{"compound": "a-SiO2 slab with 4.1 surface OH per nm²", "system": "reaction Ru(tmm)(CO)3 → Ru(tmm)(CO)2* + CO (Ru(tmm)(CO)3 = tricarbonyl(trimethylenemethane)ruthenium) at a full inhibitor layer of acetic acid (bound by AcOH + OH* → C2H3O2* + H2O; 3.4 per nm²), less one molecule per cell,, 1.45 nm² supercell, gas pressure 10 Pa", "method": "transition-state theory on HSE06-D3(BJ)//r2SCAN+rVV10", "remark": "not checked against measurements; one patch of a glass that a learned potential made; the slab has a lower form; with estimated vibrations", "log10 of the net rate per site in s⁻¹, ignoring competing reactions (150 °C)": -16.1, "log10 of the net rate per site in s⁻¹, ignoring competing reactions (250 °C)": -13.3, "log10 of the net rate per site in s⁻¹, ignoring competing reactions (350 °C)": -11.4}
{"compound": "clean W(110) surface", "system": "reaction Hf(NMe2)4 → Hf(NMe2)3* + NMe2* (Hf(NMe2)4 = tetrakis(dimethylamido)hafnium) at a full inhibitor layer of ethanol (bound by EtOH → C2H5O* + ½ H2; 6.7 per nm²), less one molecule per cell,, 1.48 nm² supercell, gas pressure 10 Pa", "method": "transition-state theory on optB88-vdW//r2SCAN+rVV10", "remark": "not checked against measurements; from a constrained structure, not a true saddle; its electronic state is in doubt; the final products' energy is unknown; the reference layer relaxed to a lower form; with estimated vibrations", "log10 of the net rate per site in s⁻¹, ignoring competing reactions (150 °C)": -34.1, "log10 of the net rate per site in s⁻¹, ignoring competing reactions (250 °C)": -28.9, "log10 of the net rate per site in s⁻¹, ignoring competing reactions (350 °C)": -25.4}